a-InGaZnO₄ cooled at a rate of 3 × 10¹² K/s, H atom (neighbours Ga at 1.61 Å (which has 4 O); nearest O at 2.49 and 2.54 Å) at an O vacancy holding two H (charge +2; as one H on metal and a hydroxyl; the missing O was bonded to 3 Ga; nearest metals Ga at 1.6 Å, Ga at 2.1 Å, Ga at 2.7 Å, Ga at 2.9 Å and In at 3.4 Å) by HSE06 on r2SCAN geometries (remark: such values missed their lab check, which had only other elements; a learned potential made the glass; includes a lasting rearrangement of the glass) => C_Q(²H) 0.058 MHz, quadrupolar asymmetry 0.23